Computed values

- VRu4Si3 (space group Im-3m): r2SCAN meta-GGA (remark: the magnetic order is undecided) maximum local magnetic moment 1.00 μ_B, μ_0M_s 0.12 T, magnitude of the spin polarisation P at the Fermi energy 100 %, lowest energy among non-FM spin configurations, referenced to FM 1 meV per magnetic atom
- monoclinic FeMo3O6 (space group Pc): r2SCANh maximum local magnetic moment 3.72 μ_B, μ_0M_s 0.21 T
- tetragonal MoFe3Au3ZnSn (space group P4mm): r2SCAN meta-GGA (remark: the magnetic order is undecided) maximum local magnetic moment 3.16 μ_B, μ_0M_s 0.55 T, magnitude of the spin polarisation P at the Fermi energy 6 %, lowest energy among non-FM spin configurations, referenced to FM 0.0 meV per magnetic atom
- monoclinic Cu2Ni2O5 (space group C2/c): r2SCAN+U maximum local magnetic moment 1.61 μ_B, μ_0M_s 0.00 T, lowest energy among non-FM spin configurations, referenced to FM -38.7 meV per magnetic atom
- orthorhombic Rh3RuO8 (space group Immm): r2SCAN meta-GGA (remark: the magnetic order is undecided) maximum local magnetic moment 0.27 μ_B, μ_0M_s 0.00 T, magnitude of the spin polarisation P at the Fermi energy 0.00 %
- tetragonal Co6Ni4Pd3Cu11 (space group I4/mmm): r2SCAN meta-GGA (remark: the magnetic order is undecided) maximum local magnetic moment 2.03 μ_B, μ_0M_s 0.57 T, magnitude of the spin polarisation P at the Fermi energy 42 %, lowest energy among non-FM spin configurations, referenced to FM 0.0 meV per magnetic atom
- cubic NbVMn4 (space group F-43m): r2SCAN meta-GGA maximum local magnetic moment 2.63 μ_B, μ_0M_s 0.00 T, magnitude of the spin polarisation P at the Fermi energy 0.00 %
- monoclinic CoSbO3 (space group P21/c): r2SCAN+U+rVV10 maximum local magnetic moment 2.58 μ_B, μ_0M_s 0.00 T, lowest energy among non-FM spin configurations, referenced to FM -7 meV per magnetic atom